CoPt2NiSi4 [Pm, No. 6], point defect Co_Pt[0] (next to 2 Co, 2 Pt and 6 Si), 32-atom host supercell; PBEsol; DOS near EF (about ±0.4 eV) 0.277 states/eV per atom
ordered Sn0.0625Ge0.9375 [Cm, No. 8], point defect P_Ge (site 9 of 15), 1 out of 30; RPBE (remark: doubtful); DOS near EF (about ±0.4 eV) 0.142 states/eV per atom
IrCo2 [P-3m1, No. 164], at a (0001) biaxial strain of -0.8%; r2SCAN; DOS near EF (about ±0.4 eV) 0.923 states/eV per atom; spin polarization near the Fermi level -30.19 %; largest local spin magnetic moment μ_spin 1.909 Bohr magnetons
TaMoS4 [P-6m2, No. 187], point defect Br_S (next to 3 Mo), 1 out of 16; PBE+D3(BJ); DOS near EF (about ±0.4 eV) 0.422 states/eV per atom
HfMoN2 [P-6m2, No. 187], point defect V_N[0], 36-atom host supercell; revPBE; DOS near EF (about ±0.4 eV) 0.458 states/eV per atom
LaHg [P4/mmm], under +3% of biaxial strain in the (001) plane; PBEsol; DOS near EF (about ±0.4 eV) 1.133 states/eV per atom
Ti2CN [R-3m, No. 166], point defect V_Ti[0], 28-atom host supercell; LDA; DOS near EF (about ±0.4 eV) 0.216 states/eV per atom
TaMoSSe3 [P3m1, No. 156], point defect Sb_S, 1 out of 4; PBE+D3(BJ); DOS near EF (about ±0.4 eV) 0.380 states/eV per atom
Ti2NbAl9 [C2/m, No. 12], point defect Nb_Ti[0], 36-atom host supercell; vdW-DF-cx; DOS near EF (about ±0.4 eV) 0.326 states/eV per atom
L10 VIr, at a (001) biaxial strain of +0.75%; PBEsol; DOS near EF (about ±0.4 eV) 1.062 states/eV per atom
BaTiGe [P4/nmm, No. 129], point defect In_Ge, biaxial ε∥ = -1.6% on (001), 25% In; r2SCAN; DOS near EF (about ±0.4 eV) 1.111 states/eV per atom
NiAs-type NiBi [P63/mmc]; WC; DOS near EF (about ±0.4 eV) 0.614 states/eV per atom
Si2CGe [R3m, No. 160], point defect P_C, 1 out of 7; AM05; DOS near EF (about ±0.4 eV) 0.226 states/eV per atom
CsCl-type TiFe; WC; DOS near EF (about ±0.4 eV) 0.414 states/eV per atom
ZrTiN2 [R-3m]; PBE; DOS near EF (about ±0.4 eV) 0.384 states/eV per atom
Ti3NiSi4 [Pm, No. 6], point defect Ti_i[0], 32-atom host supercell; LDA (remark: doubtful: the average over energy may be far from the value at the Fermi level itself, and can even change the other way); DOS near EF (about ±0.4 eV) 0.544 states/eV per atom
Nb4CP3 [P3m1, No. 156], point defect S_P (site 3 of 6), 5.56% S substitution; r2SCAN; DOS near EF (about ±0.4 eV) 0.455 states/eV per atom
GaAlNP [Pmm2], Zn substituting for Ga, 1 in 8; LDA; DOS near EF (about ±0.4 eV) 0.123 states/eV per atom
TiCuAl4 [I-4m2, No. 119], point defect N_i[0], 24-atom host supercell; PBEsol; DOS near EF (about ±0.4 eV) 0.461 states/eV per atom
CoSi2 [R-3m, No. 166], point defect Au_Co, 1-in-8 doping, with -1% equibiaxial strain parallel to (111); LDA; DOS near EF (about ±0.4 eV) 0.283 states/eV per atom
CoNiIn2 [P4/mmm, No. 123], point defect Al_Ni, 12.5% Al substitution; PBEsol; DOS near EF (about ±0.4 eV) 0.587 states/eV per atom; spin polarization near the Fermi level -14.50 %; cell spin magnetic moment 4.658 Bohr magnetons; largest local spin magnetic moment μ_spin 0.626 Bohr magnetons
NiPd3Ge2Si2 [Pm, No. 6]; r2SCAN; DOS near EF (about ±0.4 eV) 0.274 states/eV per atom
beta-tin Si [I41/amd, No. 141]; PBE; DOS near EF (about ±0.4 eV) 0.393 states/eV per atom
Ti2ZrCN2 [P3m1, No. 156], point defect B_N (next to 6 Ti), 25% B substitution; WC; DOS near EF (about ±0.4 eV) 0.323 states/eV per atom
AlB2-type TiB2 [P6/mmm, No. 191], point defect V_B[0], 24-atom host supercell; PBEsol; DOS near EF (about ±0.4 eV) 0.271 states/eV per atom
GaAl5N5P [P3m1]; PBEsol; DOS near EF (about ±0.4 eV) 0.086 states/eV per atom
gray tin (Sn), point defect Ge_Sn, 1 out of 32; PBEsol; DOS near EF (about ±0.4 eV) 0.090 states/eV per atom
ordered Si1.5Ge0.5C [Pmm2, No. 25], point defect V_C[0] (site 2 of 3), 24-atom host supercell; PBE; DOS near EF (about ±0.4 eV) 0.175 states/eV per atom
Ir₂La₂I [#194], neutral iridium-on-iodine antisite defect, supercell size: 30 atoms; optB88-vdW (remark: doubtful: the average over energy may be far from the value at the Fermi level itself, and can even change the other way); DOS near EF (about ±0.4 eV) 0.587 states/eV per atom
TaRu3 [Pm-3m], neutral Ta vacancy, 32-atom cell; r2SCAN; DOS near EF (about ±0.4 eV) 1.090 states/eV per atom
NbSeTe [Cm, No. 8], point defect Se_Te[0] (site 1 of 3), 27-atom host supercell; PBE+D3(BJ); DOS near EF (about ±0.4 eV) 0.429 states/eV per atom
Ir2PtPdSi4 [Pm]; r2SCAN; DOS near EF (about ±0.4 eV) 0.171 states/eV per atom